Ta<sub>3</sub>In (Pm-3n, #223), slab: large; RPBE; ΔE<sub>ads</sub>(OH) at the RPBE level: -1.67 eV; ΔE<sub>ads</sub>(OOH) at the RPBE level: 2.04 eV; OH adsorption energy minus OOH adsorption energy using the RPBE functional: -3.711 eV
Zr<sub>3</sub>NbN<sub>4</sub> (Pm-3m, #221); r²SCAN; shear elastic modulus: 154 GPa; E: 389 GPa
(101) Si<sub>2</sub>BAs surface (I-42d, #122); r²SCAN+rVV10; surface formation energy: 1.71 J/m2
TlSbSeS (P-1, #2); r²SCAN+rVV10; average volume per atom: 27.7 Å³ per atom
Cr<sub>2</sub>Ta<sub>3</sub>O<sub>12</sub> (P2/c, #13); r²SCAN; D<sub>calc</sub>: 5.16 g/cc; energy above the convex hull of competing phases: 270 meV atom⁻¹; cohesive energy E<sub>c</sub>: 6.24 eV atom⁻¹; D(E<sub>F</sub>): 0.23 per eV per atom
Cu<sub>2</sub>CdGeSe<sub>2</sub>S<sub>2</sub> (C2, #5); r²SCAN; calculated E<sub>gap</sub>: 0.42 eV
La<sub>3</sub>Re<sub>2</sub>O<sub>10</sub> (C2/m, #12); a learned potential, on slabs that it relaxed and DFT didn't; Wulff-averaged surface energy from slabs optimized by a machine learning interatomic potential without DFT relaxation: 1.05 J/m2; area fraction of the dominant facet family in the Wulff shape (MLIP-relaxed slabs, no DFT relaxation): 30 %; equilibrium crystal shape (ECS) flatness (slabs relaxed by ML potential, not DFT): 1.238; Wulff shape elongation (MLIP-relaxed slabs, no DFT relaxation): 1.12; Wulff shape sphericity (MLIP-relaxed slabs, no DFT relaxation): 0.93
Ta<sub>2</sub>V<sub>3</sub>Ge (P6<sub>3</sub>/mmc, #194); r²SCAN; formation energy per atom: -0.29 eV atom⁻¹